r²SCAN+rVV10 shifted to the HSE06 gap predicts that HoSI (Pmmn, orthorhombic) (remark: 4f levels left out) has a direct optical absorption onset E_onset at 1 μm⁻¹ of 3.79 eV, a calculated E_onset − E_g of 0.33 eV, a direct optical absorption onset E_onset at 10 μm⁻¹ of 3.99 eV, a direct absorption coefficient at 589 nm of 0.00 per μm and a limiting efficiency of a 0.5-micrometre-thick solar cell based on the direct absorption spectrum of 0.3 %.